Computed values

Crystal & Case & Functional & Remark & IE from the bulk valence band edge (two-face mean) [eV] \\
\hline
a free-standing (110) film of 8 cation layers cut from monoclinic (P21/c) HfO2 & with 1 × (O replaced by 2 F) on each face per 38 Å² cell & r2SCAN+rVV10 & the same calculation in HSE06 missed its lab check; the k-mesh can miss a band edge & 8.48 \\